DFT results

## Ru(0001)-(2×2) with 0.25 ML of O in hcp sites, surface Ru atom (bonded to 9 Ru, and to Cl of the adsorbate; 1.2 Å below the adsorbate-free surface's top heavy atom; one of 3 alike) beside intact adsorbed Si2Cl6, 0.99 nm⁻² coverage
r²SCAN on r²SCAN+rVV10 geometries results
remark: at best metastable, as a reacted form is lower
Bader effective charge of ruthenium in the ground state: 0.12 e
Q<sub>Bader</sub> of Ru (final state, incl. core-hole charge): -0.18 e
difference between the highest and lowest initial-state Ru 3d5/2 shifts of like atoms: 0.11 eV

## clean (110) surface of RuAl, surface Ru atom (bonded to 6 Al and 4 Ru, and to Cl of the adsorbate; 0.1 Å above the adsorbate-free surface's top heavy atom; one of 2 alike) beside intact adsorbed SiH2Cl2, 1.00 nm⁻² coverage
r²SCAN on r²SCAN+rVV10 geometries results
remark: at best metastable, as a reacted form is lower
Bader effective charge of ruthenium in the ground state: -1.65 e
Q<sub>Bader</sub> of Ru (final state, incl. core-hole charge): -1.48 e